WC predicts that Fe₂BiLaO₆ [No. 155] (remark: doubtful: it includes the strain energy of another functional's geometry) has a mixing energy relative to LaFeO₃ and BiFeO₃ in the R3̄c structure of -1.359 meV atom⁻¹.